FeSi2 in Fm-3m / DFT-r2SCAN / Drude plasma frequency 5.47 eV / root mean square (RMS) electron velocity on the Fermi surface 4.46 ×10⁵ m/s / ρλ 8.44 ×10⁻¹⁶ Ω m²
Zr3Cu4Zn2 in P-3m1 / DFT-r2SCAN / Drude plasma frequency 2.83 eV / root mean square (RMS) electron velocity on the Fermi surface 3.18 ×10⁵ m/s / ρλ 21.3 ×10⁻¹⁶ Ω m² / minimum plasma frequency 2.73 eV / Drude plasma energy (maximum over directions) 3.04 eV / product of resistivity and electron mean free path along the most favourable axis 20.4 ×10⁻¹⁶ Ω m²